Calculated properties

compound  space group  case  functional  remark  electron affinity (EA) [eV]  measured
Egyptian blue (CaCuSi4O10)  -  (001) surface plane, top layer half a layer of Ca, then CuO4, from the bulk band edges  r2SCAN  -  2.6  -
Li3AlH6  R-3  (21-34) surface, ending in Li2H3 over Li2Al2H6, from the bulk band edges  r2SCAN  -  1.1  -
Y2MnS4  Cmc21  (130) surface, ending in S over Y and S, from the bulk band edges  r2SCAN  -  3.6  -
Cu2In2Se3S (001) surface  #5  top layer Cu, then Se, from the bulk band edges  HSE06  -  4.7  -
NbP2S8  P-4n2  (101) surface, ending in 2 S over S, S, S, P (out of PS) and S, from the bulk band edges  r2SCAN  -  4.4  -
BaSr3O4  Pm-3m  (210) surface, ending in Sr2O2 over BaSrO2, from the bulk band edges  HSE06  -  -0.1  -
Ca4ZrN4 (2-21) surface  #2  top layer CaN (out of Ca4ZrN4), then Ca3ZrN3 (out of Ca4ZrN4) and Ca4ZrN4, from the bulk band edges  r2SCAN  -  1.4  -
Ba3(CO3)Cl4 (011) surface  #62  top layer 2 Cl, then Ba, from the bulk band edges  r2SCAN  -  1.4  -
Ag2Ti2P2S11 (101) surface  #62  top layer 2 S, then AgS3, from the bulk band edges  HSE06  -  4.6  -
Hf2Pt2InSb (001) surface  #122  top layer half a layer of Pt, then Hf2InSb, from the bulk band edges  HSE06  -  3.5  -
La3AlCrS7 (10-1) surface  #4  top layer S, then S and La, from the bulk band edges  HSE06  -  3.4  -
AgAuP3 (010) surface  #12  top layer half a layer of Ag, then 2 P, from the bulk band edges  HSE06  -  3.1  -
M-type GdTaO4  C2/c  (010) surface, ending in 2 O over Gd, from the bulk band edges  r2SCAN  -  3.1  -
CuCoF4  Cmmm  (110) surface, ending in F over Cu, from the bulk band edges  HSE06  -  5.0  -
Ba(NO3)Cl (100) surface  #62  top layer O, then half a layer of N, 2 O, Cl and Ba, from the bulk band edges  HSE06  -  4.2  -
RbAg3Te2 (111) surface  #12  top layer Ag, then Te, from the bulk band edges  HSE06  -  3.5  -
MgCd2Se2S (310) surface  #36  top layer CdSe, then MgCdSeS, from the bulk band edges  r2SCAN+rVV10  -  4.4  -
merwinite (Ca3MgSi2O8)  -  (001) surface plane, top layer O (out of CaO2), then CaO (out of CaO2), Si, SiO2, Ca, CaO3, O, Mg, Mg, O, CaO3, Ca, SiO2, Si, CaO2, CaO2 and Si, from the bulk band edges  r2SCAN  -  0.4  -
rock-salt GeTe (110) surface  -  top layer GeTe, then GeTe, from the bulk band edges  r2SCAN+rVV10  -  4.1  GeTe (R3m): electron affinity = 4.2 eV (2e+20 carriers per cm³, from Al-Al2O3-GeTe junction, tunnelling)
PbSe2  Pa-3  (111) surface, ending in half a plane of Pb over Se, from the bulk band edges  r2SCAN+rVV10  -  3.0  -
Y(SeO3)F (001) surface  #11  top layer YF, then 2 O, from the bulk band edges  HSE06  -  1.1  -
olivine-type NaHoGeO4 (010) surface  -  top layer half a layer of Na, then O, from the bulk band edges  r2SCAN  4f levels left out  2.1  -
monoclinic ZnAs2 (001) surface  -  top layer 2 As, then ZnAs, from the bulk band edges  HSE06  -  4.3  -
Bi3O2S3 (001) surface  #139  top layer S, then Bi, from the bulk band edges  r2SCAN+rVV10  -  4.2  -
C40 WSi2 (0001) surface  -  top layer WSi2, then WSi2, from the bulk band edges  r2SCAN  -  3.8  -
CoSF  P2/m  (001) surface, ending in half a plane of F over half a plane of Co, half a plane of F and S, from the bulk band edges  HSE06  -  4.3  -
MgFe(CO3)2 (011) surface  #2  top layer 2 O, then MgFeC2O2, from the bulk band edges  r2SCAN+U  -  2.6  -
C2H12F6N2O6P2U2 (011) surface  #2  top layer HF, then H and O, from the bulk band edges  r2SCAN+rVV10  -  3.6  -
Ca6GeO8 (100) surface  #225  top layer Ca2GeO4, then O, from the bulk band edges  HSE06  -  1.3  -
Nd3CuGeS7 (10-10) surface  #173  top layer S, then S and Nd, from the bulk band edges  r2SCAN  4f levels left out  3.8  -
olivine-type Mg2SiS4 (100) surface  -  top layer Mg, then 2 S, from the bulk band edges  r2SCAN  -  3.7  -
scheelite-type LiBiF4 (101) surface  -  top layer F, then Li, from the bulk band edges  HSE06  -  2.2  -